Calculated properties

- orthorhombic Sr2ZnO3 [Pnma]: MACE-MPA-0 (machine-learned potential) (remark: without LO-TO splitting) highest zone-center phonon frequency 474 cm-1